First-principles data

- BaIr2Al2 (P4/nmm): r2SCAN+rVV10 V/N 20.1 Å³ per atom
- Ni6RuAl5Si3 (R3m): DFT (r2SCAN) V/N 12.2 Å³ per atom
- ScTi3Ni3Pt9 (P4/mmm): DFT (r2SCAN) V/N 14.4 Å³ per atom
- Ca7SnTe8F48 (R3m): r2SCAN0 V/N 19.2 Å³ per atom